Computed values

Q: What does PBE0-D3(BJ)/SMD//B3LYP-D4 give for the NbO(OH)2-NHNbO(OH)2 + H3PO4 reaction in water (Nb–N cleavage, cluster model of an oxidized Nb nitride surface) (plus 3 explicit H2O, etchant conc. 1 M, route beginning with attachment of the incoming group to the metal) (remark: this method missed its lab check; includes the metal's uptake of water; the metal may hold too few waters; forms with a further bridge, which can be much lower, were left out)?
A: The Gibbs free energy of the reactant complex relative to the separated reactants at 25 °C is -61.3 kJ/mol, the G_rel of the 1st TS (forming Nb–O bond, 25 °C, zero at separated reactants) is -46.6 kJ/mol, the relative Gibbs energy of intermediate 1 (bond intact, new group other than H2O on the metal center, 25 °C, separated reactants = 0) is -51.1 kJ/mol, the relative free energy of the second transition structure (H transfer) at 25 °C, with the sum of the isolated reactants set to zero is -48.2 kJ/mol, the G(INT2) − G(separated reactants) at 25 °C (bond intact, new non-aqua ligand on the metal) is -94.4 kJ/mol and the ΔG‡ for Nb-N bond cleavage via TS3 measured from the separated reactants at 25 °C is -57.1 kJ/mol.

Task: estimate the ωB97M-V/SMD//B3LYP-D4 result for the aqueous cleavage of the Si-Si bond of Si(SiH3)F2-SiH3 (a cluster model of silicon) by HF2⁻ (6 further explicit waters, etchant at 1 mol/L, associative path) (remark: this method missed its lab check).
Answer: Gibbs free energy of the reactant complex relative to the separated reactants at 25 °C 16.8 kJ/mol, G_rel of the 1st TS (forming Si–F bond, 25 °C, zero at separated reactants) 26.2 kJ/mol, relative Gibbs energy of intermediate 1 (adduct, 25 °C, separated reactants = 0) 2.1 kJ/mol, ΔG(TS2, Si–F formation + H transfer) vs. separated reactants at 25 °C 33.2 kJ/mol, free energy of intermediate 2 (an adduct) with respect to the isolated reactants at 25 °C 8.9 kJ/mol and relative free energy ΔG of the bond-cleaved intermediate Int3 bearing a new group on the centre at 25 °C (separated reactants taken as zero) 26.2 kJ/mol

Task: estimate the r2SCAN-D4/SMD//B3LYP-D4 result for the aqueous-phase reaction of HF plus H3O⁺ with the zirconium silicate model cluster Zr(OSiH3)2(OH)–OSiH3 that breaks the Zr–O bond (pathway with the new ligand coordinating to the metal first, 3 additional explicit waters, preformed etchant complex at 1 mol/L) (remark: this method missed its lab check; includes the metal's uptake of water; the metal may hold too few waters; forms with a further bridge, which can be much lower, were left out).
Answer: Gibbs free energy of the reactant complex relative to the separated reactants at 25 °C -54.5 kJ/mol, G_rel of the 1st TS (forming Zr–F bond, 25 °C, zero at separated reactants) -20.2 kJ/mol, relative Gibbs energy of intermediate 1 (bond intact, new group other than H2O on the metal center, 25 °C, separated reactants = 0) -27.8 kJ/mol, G(TS2, 2 H transfers) − G(separated reactants) at 25 °C -25.9 kJ/mol, G(INT2) − G(separated reactants) at 25 °C (bond intact, new non-aqua ligand on the metal) -69.1 kJ/mol and ΔG of INT3 vs. separated reactants (bond intact, new ligand other than H2O on the metal, 25 °C) -67.1 kJ/mol

Q: What does ωB97M-V/SMD//B3LYP-D4 give for the aqueous cleavage of the Si-O bond of Si(OH)3-OSi(OH)2F (a cluster model of SiO2) by HF2⁻ (3 further explicit waters, etchant at 1 mol/L, associative path) (remark: this method missed its lab check)?
A: The Gibbs free energy of the reactant complex relative to the separated reactants at 25 °C is -1.9 kJ/mol, the G_rel of the 1st TS (forming Si–F bond, 25 °C, zero at separated reactants) is 43.7 kJ/mol, the ΔG(INT) vs. separated reactants (adduct, 25 °C) is 15.4 kJ/mol, the ΔG(TS2, Si–O cleavage + H transfer) vs. separated reactants at 25 °C is 21.3 kJ/mol and the Gibbs free energy of the product complex relative to the separated reactants at 25 °C is 3.0 kJ/mol.